Calculated properties

formula; symmetry; case; method; remark; orientationally averaged effective hole mass (harmonic average) [mₑ]
ferroelectric LiTaO₃; -; uniaxial [112̄0] strain of -1%; PBEsol; doubtful; 1.971
Be₂C; Fm3̄m; uniaxial [111] strain of -0.75%; PBE; -; 0.299
CdBeSSe; R3m; -; PBE+rVV10L; -; 0.348
RbNaBi2F8; P2/m; -; WC; doubtful; 2.485